Computed values

With CCSD(T)//ωB97X-D3(BJ), we obtain for the gas-phase dissociation BMe2(AsH3) → BMe(AsH3) + CH3 (remark: not checked against measurements; a ground state's spin is unsure; the neutral has a lower form) a bond strength (BDE, 0 K) of 3.50 eV.

With B2GP-PLYP-D3(BJ)//ωB97X-D3(BJ), we obtain for the vapor-phase elimination of atomic F from IrF(NH2) to give Ir(NH2) (remark: not checked against measurements; a ground state's spin is unsure; spin-contaminated) a bond strength (BDE, 0 K) of 4.62 eV.

Calculations on the vapor-phase elimination of atomic F from SbH2F to give SbH2 with ωB97M-V//ωB97X-D3(BJ) (remark: not checked against measurements) yield a bond strength (BDE, 0 K) of 4.30 eV.

With ωB97M-V//ωB97X-D3(BJ), we obtain for the vapor-phase elimination of atomic Cl from WOCl4(C2H4) to give WOCl3(C2H4) (remark: not checked against measurements) a bond strength (BDE, 0 K) of 2.54 eV.

Calculations on the gas-phase dissociation Me2NNH2 → NMe2 + NH2 (parent molecule: 1,1-dimethylhydrazine) with PBE0-D3(BJ)//ωB97X-D3(BJ) (remark: not checked against measurements) yield a bond strength (BDE, 0 K) of 2.48 eV.

Calculations on the gas-phase dissociation Ga(CH2SiMe3)Cl2 → GaCl2 + CH2SiMe3 with B2GP-PLYP-D3(BJ)//ωB97X-D3(BJ) (remark: not checked against measurements) yield a bond strength (BDE, 0 K) of 3.32 eV.

With CCSD(T)//ωB97X-D3(BJ), we obtain for the gas-phase dissociation Te(iPr)F → TeF + iPr (remark: not checked against measurements) a bond strength (BDE, 0 K) of 2.18 eV.

Calculations on the gas-phase dissociation Ni(CO)(CNMe) → Ni(CNMe) + CO (CNMe: methyl isocyanide) with ωB97M-V//ωB97X-D3(BJ) (remark: not checked against measurements) yield a bond strength (BDE, 0 K) of 1.95 eV.

With r2SCAN-D4//ωB97X-D3(BJ), we obtain for the gas-phase dissociation InCl3(NHMe2) → InCl2(NHMe2) + Cl (remark: not checked against measurements) a bond strength (BDE, 0 K) of 3.99 eV.

With r2SCAN-D4//ωB97X-D3(BJ), we obtain for the dissociation of gaseous Al(OAc)2 into Al(OAc) and OAc (remark: not checked against measurements) a bond strength (BDE, 0 K) of 3.88 eV.

With PBE0-D3(BJ)//ωB97X-D3(BJ), we obtain for the gas-phase dissociation Y(SMe)3 → Y(SMe)2 + SMe (remark: not checked against measurements) a bond strength (BDE, 0 K) of 3.80 eV.

With r2SCAN-D4//ωB97X-D3(BJ), we obtain for the gas-phase dissociation GaCpMe2 → GaCpMe + CH3 (remark: not checked against measurements) a bond strength (BDE, 0 K) of 2.89 eV.

Calculations on the vapor-phase elimination of atomic H from GeHBr2 to give GeBr2 with CCSD(T)//ωB97X-D3(BJ) (remark: not checked against measurements) yield a bond strength (BDE, 0 K) of 1.36 eV.

Calculations on the gas-phase dissociation Sn(CH2tBu)Cl3 → SnCl3 + CH2tBu with r2SCAN-D4//ωB97X-D3(BJ) (remark: not checked against measurements) yield a bond strength (BDE, 0 K) of 2.57 eV.

With r2SCAN-D4//ωB97X-D3(BJ), we obtain for the dissociation of gaseous Fe(CO)(NO)2 into Fe(CO)(NO) and NO (remark: not checked against measurements) a bond strength (BDE, 0 K) of 2.55 eV.

Calculations on the vapor-phase elimination of atomic F from WFCl3 to give WCl3 with CCSD(T)//ωB97X-D3(BJ) (remark: not checked against measurements) yield a bond strength (BDE, 0 K) of 5.00 eV.